formula & symmetry & method & average distance d$_{avg}$ from Pd to the 2 nearest atoms [Å] \\
\hline
Ca8PdAu5Zn2 & Fmm2 & DFT-r2SCAN & 2.797 \\